DFT results

[rigid-ion Morse (force field)] Ba₂SrZr₃O₉ in No. 25 (remark: doubtful): GH = 102.4 GPa, polycrystalline Young's modulus (Hill) = 258.4 GPa, polycrystalline Poisson's ratio ν (Hill average) = 0.262, longitudinal sound velocity vl (polycrystalline) = 7.335 km s⁻¹, aggregate shear-wave velocity VS = 4.168 km s⁻¹, elastic Debye temperature θD = 563.9 K
[r2SCAN] W₅Mn₃ in No. 139 (remark: doubtful): GH = 83.18 GPa, polycrystalline Young's modulus (Hill) = 222.1 GPa, C11 = 335.5 GPa, C12 = 149.5 GPa, C13 = 183.9 GPa, C33 = 316.9 GPa